Computed values

Calculations on an O atom (of a hydroxyl; neighbours Ga at 1.91 Å (which has 5 O), Zn at 2.07 Å (5 O); H at 0.971 Å; 0.97 Å from the defect) at interstitial H (charge +1; as a hydroxyl; nearest metals Ga at 2.3 Å, Ga at 2.4 Å, Zn at 2.5 Å, Zn at 2.9 Å and Ga at 3.1 Å) in amorphous oxide with a metal composition of In:Ga:Zn = 1:3:2 with HSE06 on r²SCAN geometries (remark: such values missed their lab check; a learned potential made the glass; includes a lasting rearrangement of the glass) yield a quadrupole coupling C_Q of ¹⁷O of -6.48 MHz and a field-gradient asymmetry η of 0.78. With harmonic transition-state theory on RPBE//rev-vdW-DF2, we obtain for the reaction Ti(CH3)2Cp2* → Ti(cyclo[CCHCHCHCH])(CH3)2(Cp)* + H* on Si-terminated C54-TiSi2(111) precovered with 3.9 N(CH3)2 per nm² (slab area 1.82 × 10⁻¹⁴ cm² per cell) (remark: the surface itself rearranges; the layer rearranges into a higher form than its reference, and a lower one may exist; the search may have missed a lower arrangement of the layer; the barrier may be far too high, as the top wasn't joined to the reactant; no saddle, as the path falls straight to the products; may be too fast, as any rise to the separated fragments isn't counted; the reactant is unbound in this method, so this means little) a log10 of the forward rate constant in s⁻¹ (200 °C) of -26.9, a log10 of the forward rate constant in s⁻¹ (300 °C) of -20.1 and a log10 of the forward rate constant in s⁻¹ (400 °C) of -15.3. With ωB97X-D3(BJ), we obtain for the gas-phase reaction Hf(MeCp)2(CH3)2 + SiH(NH2)3 → HfH(MeCp)2(CH3) + Si(CH3)(NH2)3 (second reactant: a molecular model of a hydride on nitride; surface modeled: silicon nitride) an activation entropy at 298 K and 1 bar (from separated reactants, singlet path) of -226.5 J/(mol K) and a zero-point contribution to the activation enthalpy (from separated reactants, singlet path) of 14.9 kJ/mol. With r²SCAN with a full core hole, we obtain for an O atom (neighbours Zn at 1.96 Å (which has 4 O), In at 2.08 Å (5 O), In at 2.15 Å (6 O), Zn at 2.26 Å (4 O)) in amorphous indium zinc oxide with an atomic In:Zn ratio of 1:3 (no defects, quench #5, broadening = 1 eV, energy calibrated to expt. ZnO peak) (remark: not checked against measurements; a learned potential made the glass) a peak cross-section of the O K-edge absorption (1st of 3 peaks) of 1.07 Mb, a peak cross-section of the O K-edge absorption (2nd of 3 peaks) of 0.72 Mb and a peak cross-section of the O K-edge absorption (3rd of 3 peaks) of 0.61 Mb. With DFT-r2SCAN, we obtain for interstitial W in luzonite Ga3AlAs4 (P-43m) (an ordered alloy) a distance from the W atom to its nearest neighbour, Ga (charge +2) of 2.57 Å, a distance from the W atom to its nearest neighbour, Ga (charge +1) of 2.58 Å and a distance from the W atom to its nearest neighbour, Ga (charge 0) of 2.54 Å. Calculations on an isolated Zn adatom on the bare InAs(110) surface with transition-state theory on r²SCAN+rVV10 (remark: this method missed its lab check on barriers) yield a rate per path of hopping in the second easiest direction (25 °C) of 0.88 s⁻¹, a rate per path of hopping in the second easiest direction (100 °C) of 430 s⁻¹, a rate per path of hopping in the second easiest direction (250 °C) of 500000 s⁻¹ and a rate per path of hopping in the second easiest direction (400 °C) of 2.5e+07 s⁻¹. With TASK on r²SCAN geometries, we obtain for anatase TiO₂ (I41/amd) doped with Sb on 6.25% of the Ti sites (1.8×10²¹ cm⁻³) (neutral dopants in a periodic supercell, undoped r2SCAN lattice parameters, without SOC) (remark: not checked against measurements) a number of free electrons per dopant of 1. Calculations on RuH₂(PF₃)₄* on Al-terminated RuAl(100) precovered by C₂H₅* at 4.3 nm⁻² (slab area 1.61 × 10⁻¹⁴ cm² per cell) with rev-vdW-DF2 (remark: this method missed its lab check on clean surfaces; an adsorbed state may be short-lived; only a state on top of the layer, and a chemisorbed one may have been missed) yield an adsorption energy (negative if bound) of -0.50 eV. Calculations on a free-standing (001) film of 6 cation layers cut from tetragonal (P42/nmc) Hf0.5Zr0.5O2 (indexed on a 3.6 × 3.6 × 5.2 Å cell, Hf and Zr in alternate planes, with 2 × (O added as a peroxide) on each face per 26 Å² cell) with r²SCAN on r²SCAN+rVV10 geometries (remark: not checked against measurements; it may have no barrier to the lower form; only metastable) yield a surface energy (mean of both faces, relative to the crystal and free O2 at 0 K) of 1.9 J/m², an energy relative to the bulk monoclinic (P21/c) phase and free O2 at 0 K of 629.0 meV per cation and a magnitude of the difference between its faces' vacuum levels of 0.00 eV. With DFT-HSE06, we obtain for Sc on Zr's site next to interstitial H in monoclinic ZrO2 (P21/c) (charge +1, spin 1/2, about C1 symmetry, nucleus: Zr with 7 O at 2.02 to 2.29 Å, 2.18 Å from the atom with the most spin) (remark: a lower, rearranged state exists; the isotropic part is numerically unsure by about 3 MHz; the isotropic part lacks core polarization) a principal ⁹¹Zr hyperfine value (smallest in size) of 10.5 MHz, a principal ⁹¹Zr hyperfine value (middle in size) of 11.4 MHz and a principal ⁹¹Zr hyperfine value (largest in size) of 12.5 MHz. With ωB97M-V/SMD//B3LYP-D4 with no outer waters and a literature proton hydration energy, we obtain for the aqueous equilibrium [Cr(C4H4O6)(H2O)4]⁺ ⇌ [Cr(C4H3O6)(H2O)3] + H2O + H⁺ (ligand, in any protonation state: L-tartrate) (remark: this method missed its lab check; the method's mean absolute error on like measurements is 4.1 log units) a pKa at 25 °C of -3.9 and a standard Gibbs energy of reaction at 25 °C of -22.0 kJ/mol. Calculations on a Ge vacancy near the interface of Al2O3 on Ge(001) (4.7 Å into the Ge from interface 1, the upper (001) face of Ge against Al2O3, at a site bonded to 4 Ge) with TASK (remark: one site in one model; one charge is only metastable; not converged with the cell's size; the same calculation in HSE06 missed its lab check) yield a transition level above valence band of Ge (+1/0) of -0.43 eV, a transition level above valence band of Ge (0/-2) of -0.02 eV and a transition level above valence band of Ge (-1/-2) of -0.09 eV. With DD-PBE0 on HSE06 geometries, we obtain for the (P_Si–Ti_Si) defect complex in beta-silicon nitride (charge 0, spin 1/2, about C1 symmetry, nucleus: Ti with 4 N at 1.91 to 1.98 Å, part of the defect and with the most spin) (remark: transition-metal guests' couplings missed their lab check; the orbital term is left out, and may be large) an axial ⁴⁷Ti hyperfine coupling b (A∥ = a + 2b) of -14.2 MHz. With r²SCAN on HSE06 geometries, we obtain for Mg on Al's site next to interstitial Cu in alpha-Al2O3 (R-3c) (charge +1, spin 1/2, about C1 symmetry, nucleus: O with 4 Al at 1.90 to 2.08 Å and 1 Cu at 2.09 Å, 2.09 Å from the atom with the most spin) (remark: in a test radical the isotropic part was over 25% off the all-electron value) an isotropic ¹⁷O hyperfine coupling a of 4.82 MHz and an axial ¹⁷O hyperfine coupling b (A∥ = a + 2b) of -0.57 MHz. Calculations on the homogeneous gas reaction in which WBr₅ and SiH₂Cl₂ swap ligands to yield WBr₄Cl and SiH₂BrCl with PBE0-D3(BJ)//ωB97X-D3(BJ) (remark: not checked against measurements; strong spin-orbit coupling is left out) yield an activation enthalpy at 298 K (from separated reactants, doublet path) of 53.4 kJ/mol. Calculations on a Mn_V center in vanadium nitride (VN) (P6̄m2, No. 187) with RPBE on r²SCAN geometries yield a magnetic moment of Mn of 1.07 μB. Calculations on an m-ZrO₂ (1̄11) slab in vacuum (P21/c, 6 cation layers) (with 2 H2O taken up on each face, doped with 1 Si for Zr per 44 Å² cell, dopants in the outermost cation layer) with r²SCAN+rVV10 (remark: not checked against measurements; includes a lasting rearrangement of the host) yield a mean effective coordination number of Si of 4.0, a mean bond length of Si of 1.625 Å, a mean Bader charge of Si of 3.21 e and a mean change in the bond vectors far from the dopants of 0.02 Å. Calculations on the etch step (*Si)2SiCl2 + Cl(g) → (*Si)SiCl3 + *Si• (Cl• breaking the Si-Si back bond; once the site has reacted with 1 Cl2) on Si₀.₅Ge₀.₅(100)(2×1) with one Cl per dimer atom (site Si initially bonded to Cl (2.04 Å), Cl (2.06 Å), Si (2.33 Å) and Si (2.34 Å), 1.22 nm² cell) with rev-vdW-DF2//r²SCAN+rVV10 (remark: not checked against measurements; includes the strain of a crowded layer; one random arrangement of the alloy; without the halogen atom's spin-orbit coupling) yield an adsorption energy before reaction (negative if bound) of -0.52 eV. Calculations on solid Cu2(C10H19N2)2 (C10H19N2 has SMILES CC(C)(C)N=C1CCC(C)(C)[N-]1) (molecular crystal, space group P21/c, 2 formula units per primitive cell) with r²SCAN+rVV10//rev-vdW-DF2 (remark: the same calculation in rev-vdW-DF2 missed its lab check on differences between like compounds; melting and decomposition are ignored) yield a log10 of the vapor pressure in Pa (200 °C) of -0.1. With rev-vdW-DF2, we obtain for the reaction SiH3CH3* → CH3* + SiH3* on Ru/Si-terminated CsCl-type RuSi(110) precovered with 8.2 CH3 per nm² (0.97 nm² cell) (remark: not checked against measurements; the surface itself rearranges; the layer rearranges into a higher form than its reference, and a lower one may exist) a reaction energy (each species adsorbed separately) of 1.27 eV. Calculations on the (O_N–Hᵢ) defect complex in h-boron nitride (at the measured lattice, charge +1, spin 1/2, about Cs symmetry, nucleus: N with 3 B at 1.44 to 1.46 Å, 2.16 Å from the atom with the most spin, mean of 2 alike) with PBEsol on HSE06 geometries yield an isotropic ¹⁴N hyperfine coupling a of 9.16 MHz, an axial ¹⁴N hyperfine coupling b (A∥ = a + 2b) of 7.10 MHz, a quadrupole coupling eQVzz/h of ¹⁴N of 0.74 MHz and a net spin on the atom (in its Voronoi cell) of 0.131 electrons. With r²SCAN+rVV10, we obtain for the reaction O-H* + Ti(NMe2)4 → O-Ti(NMe2)3* + HNMe2 (first ligand exchange) on hydroxylated beta-Ga₂O₃ (010) surface with 5.8 terminal and 5.8 bridging OH groups per square nanometre (slab model with a 1.37 nm² lateral cell) a Bader charge of the reacting H atom at the transition state of 0.58 e, a Bader charge of the reacting Ti atom at the transition state of 2.09 e and a Bader charge of the reacting N atom at the transition state of -1.21 e. With r²SCAN+rVV10, we obtain for a shorted capacitor of wurtzite Ga0.67Sc0.33N (0001) between W(110) electrodes (8 cation planes thick, ordered alloy with zigzag chains of the rarer cation, bcc W strained to fit the film, single domain, at the interface that the polarization points away from) (remark: not checked against measurements; an interface reacted) an areal density of contacts from the film's Sc to the electrode's W of 14.1 per nm², a shortest length of contacts from the film's Sc to the electrode's W of 2.74 Å and a mean length of contacts from the film's Sc to the electrode's W of 3.26 Å. Calculations on the homogeneous gas reaction in which WH₂(O)Cl₂ and SiH₄ swap ligands to yield WH₃(O)Cl and SiH₃Cl with r²SCAN-D4//ωB97X-D3(BJ) (remark: not checked against measurements) yield a reaction enthalpy at 298 K of 24.4 kJ/mol. With optB88-vdW//rev-vdW-DF2, we obtain for loss of one H atom from adsorbed N(CH₃)₃ to the surface, forming CH₃N(CH₂)CH₃* and H*, on Al-terminated NiAl(100) (remark: the same calculation in rev-vdW-DF2 missed its lab check) an activation barrier from the adsorbed reactant of 1.17 eV and an energy of the transition state relative to the gas-phase reactant of -0.08 eV. Calculations on an O atom (bonded to 2 In and 1 Zn at 1.90 to 2.08 Å) in amorphous In-Ga-Zn oxide (In:Ga:Zn = 2:1:2) (defect-free, quenched sample 5) with DFT-r2SCAN (remark: such values missed their lab check; a learned potential made the glass) yield a quadrupole coupling C_Q of ¹⁷O of 4.34 MHz and a field-gradient asymmetry η of 0.35. Calculations on a single zirconium adatom at an A-type step, with its square microfacet, on Al(111) with r²SCAN+rVV10 (remark: the adatom is metastable, as it's lower once it enters or rearranges the surface) yield a distance to the nearest Al atom (at the step's foot) of 2.72 Å and a magnitude of its Hirshfeld spin moment (at the step's foot) of 0.00 μB. With LDA on rescaled PBEsol geometries, we obtain for the (100) surface plane of nickel (Ni) (Fm3̄m, No. 225) (without surface reconstruction) (remark: not checked against measurements) a surface energy of 2.9 J/m². As measured, Ni (Fm-3m) has a mean surface energy of 1.73 J/m². With r²SCAN+rVV10//rev-vdW-DF2, we obtain for HCHO(ads) → HCO(ads) + H(ads) on Ru(0001) at a PhEt precoverage of 1.3 nm⁻² (1.59 nm² cell, PhEt: ethylbenzene) (remark: the same calculation in rev-vdW-DF2 missed its lab check on clean surfaces' barriers; an adsorbed state may be short-lived) a reverse activation barrier from the separately adsorbed products of 0.66 eV. Calculations on an O vacancy with added H near the interface of orthorhombic Hf₀.₅Zr₀.₅O₂(100) on amorphous SiO₂ (in orthorhombic Hf₀.₅Zr₀.₅O₂, 5.9 Å from interface 1) with HISS (remark: one site in one model; shallow levels aren't counted; the passivant doesn't stay bonded at the defect; a nearby site is lower; a lower state of another sort isn't counted; its depth differs with its charge) yield a stable charge with the Fermi level at the VBM of orthorhombic Hf0.5Zr0.5O2 of 3 e and a stable charge with the Fermi level at the CBM of orthorhombic Hf0.5Zr0.5O2 of -1 e. Calculations on a C atom (in C4F3; bonded to F and C, and to O of the surface; C-F 1.33 Å, C-C 1.46 Å, C-surface O 1.21 Å) of reacted hexafluorobutadiene (split into 3 × F (on La) and C4F3 (on La and O)) on clean h-La₂O₃(0001) surface (adsorbed at a surface density of 0.83 × 10¹⁴ per cm²) with r²SCAN ΔSCF on r²SCAN+rVV10 geometries (remark: not checked against measurements; other products may be lower; a little less sure, as it converged slowly) yield a core-level C 1s binding-energy shift (relative to C bonded to 2 F and C in gaseous C4F6) of -1.88 eV and a final-state (screening) part of the C 1s shift (relative to C bonded to 2 F and C in gaseous C4F6) of -1.63 eV. Calculations on (La,P)-codoped HfO₂ in the non-polar Pbcn phase, with La on 3.12% and P on 3.12% of cation sites (σ = 0, single SQS configuration, Hf₃₀LaPO₆₄) with HSE06 on r²SCAN+rVV10 geometries (remark: not checked against measurements) yield a highest filled level relative to the polar Pca21 phase's (aligned at the anions) of -0.17 eV and a lowest empty level relative to the polar Pca21 phase's (aligned at the anions) of 0.14 eV.